C36H38 (P-1)
functional: r²SCAN+rVV10
splitting of the top two valence bands: 0.75 eV

C12H17N3O2S (Pc)
functional: r²SCAN+rVV10
splitting of the top two valence bands: 0.00 eV

CaSi₂B₂O₈ (P1̄)
functional: r2SCAN
splitting of the top two valence bands: 0.28 eV

Ba₂ZnGe₂O₇ (P4̄2₁m)
functional: r2SCAN
splitting of the top two valence bands: 0.08 eV

C₁₈H₁₆ (P2₁/c)
functional: r²SCAN+rVV10
splitting of the top two valence bands: 0.01 eV

C₆H₁₄N₄ (C2/c)
functional: r²SCAN+rVV10
splitting of the top two valence bands: 0.01 eV

BiNbO4 (Pnna)
functional: r2SCAN
splitting of the top two valence bands: 0.00 eV

CePN₃ (Cmcm)
functional: r2SCAN
splitting of the top two valence bands: 0.05 eV

Sr₂TeO₅ (Cmcm)
functional: r2SCAN
splitting of the top two valence bands: 0.00 eV

Ca4P2Se (Fd-3m)
functional: r²SCAN+rVV10
splitting of the top two valence bands: 0.00 eV

C₁₄H₁₂F₂N₆O₂S (P1̄)
functional: r²SCAN+rVV10
splitting of the top two valence bands: 0.15 eV

vacancy-ordered double perovskite Cs₂PtBr₆
functional: r²SCAN+rVV10
splitting of the top two valence bands: 0.00 eV